Task: estimate the DFT-r2SCAN result for the 24 Ga atoms in amorphous In-Ga-O with In:Ga = 2:1 (defect-free, melt-quenched sample 7) (remark: such values missed their lab check; a learned potential made the glass).
Answer: mean absolute C_Q(⁷¹Ga) (all sites) 19.4 MHz, average magnitude of C_Q(⁷¹Ga) for the 14 Ga atoms bonded to 4 O 21.2 MHz and average magnitude of C_Q(⁷¹Ga) for the 10 Ga atoms bonded to 5 O 16.8 MHz

Q: What does DFT-r2SCAN give for the 21 Ga atoms in amorphous indium gallium zinc oxide with an atomic ratio of In:Ga:Zn = 1:3:6 (defect-free, melt-quenched sample 8) (remark: such values missed their lab check; a learned potential made the glass)?
A: The mean absolute C_Q(⁷¹Ga) (all sites) is 14.1 MHz and the average magnitude of C_Q(⁷¹Ga) for the 20 Ga atoms bonded to 4 O is 13.8 MHz.

Task: estimate the HSE06 on r2SCAN geometries result for the 72 Ga atoms in amorphous Ga2O3 (defect-free, melt-quenched sample 6) (remark: such values missed their lab check; a learned potential made the glass).
Answer: mean absolute C_Q(⁷¹Ga) (all sites) 17.5 MHz, average magnitude of C_Q(⁷¹Ga) for the 37 Ga atoms bonded to 4 O 17.5 MHz, average magnitude of C_Q(⁷¹Ga) for the 31 Ga atoms bonded to 5 O 18.0 MHz and average magnitude of C_Q(⁷¹Ga) for the 4 Ga atoms bonded to 6 O 13.1 MHz